Calculated properties

r2SCAN with spin-orbit coupling predicts that orthorhombic CsInI2 (space group Amm2) has a valley splitting of the valence edge in r2SCAN of 138 meV. r2SCAN with spin-orbit coupling predicts that monoclinic Li2ZrS3 (space group C2/c) has a valley splitting of the valence edge in r2SCAN of 0.000 meV. r2SCAN with spin-orbit coupling gives tetragonal Cs3LiPb5 (space group I4mm) a valley splitting of the valence edge in r2SCAN of 0.000 meV. r2SCAN with spin-orbit coupling predicts that cubic In2HfCl6 (space group Fm-3m) has a valley splitting of the valence edge in r2SCAN of 0.000 meV.